crystal; symmetry; method; longitudinal speed of sound in a polycrystal [km/s]; transverse speed of sound in a polycrystal [km/s]; elastic Debye temperature [K]; expt.
EuMgAl3; F222; DFT (PBEsol); 5.230; 3.150; 371.5; -
TiRuIrAl; F-43m; DFT (PBEsol); 6.257; 3.571; 493.2; -
Co2Pt7; Fmmm; DFT (PBEsol); 4.645; 2.375; 327.3; -
In2Ga2AlP4Sb; Pm; MACE-MPA-0+D3(BJ) (machine-learned potential); 5.042; 2.580; 298.9; -
MnVSb2O8; Cmmm; DFT (PBEsol); 7.120; 3.747; 559.9; -
Ga6AlBP4Sb4; Cm; PET-OMAD-S (machine-learned potential); 4.790; 2.681; 313.6; -
zinc-blende ScN; F-43m; PET-OMat-S (machine-learned potential); 7.819; 3.831; 523.3; ScN (Fm-3m): Debye temperature = 721 K
rock-salt CdTe; -; MACE-MPA-0 (machine-learned potential); 3.180; 1.662; 180.2; "CdTe (cubic, F-43m): Debye temperature = 160 K; CdTe (zincblende, F-43m): longitudinal speed of sound = 3.4 km/s (300 K), transverse speed of sound = 1.7 km/s (300 K)"